compound & symmetry & case & theory & remark & result \\
\hline
Pd2CoNiO4 & P2/m & -3% uniaxial strain along [001] & LDA & - & calculated VBM–CBM gap 0.00 eV \\
Mo3W4 & Fmm2, #42 & +2% [010] uniaxial strain, lateral dimensions fixed & PBEsol & - & average nearest-neighbour interatomic distance 2.723 Å; minimum distance from W to its nearest neighbors 2.721 Å; maximum first-shell W–neighbour separation r_max 2.760 Å \\
Cu2Ba2PSb & P-6m2, #187 & (0001)-plane biaxial strain: -1% & PBEsol & - & perpendicular strain ε_⊥ along the (0001) normal 0.693 % \\
Ti2S3Se & - & 2D sheet, keeping the Hf2S3Se lattice & r²SCAN+SOC & doubtful: the cells may differ in a second way, such as a distortion that only some of them made, so their differences needn't come from the stated change & electron affinity 5.61 eV \\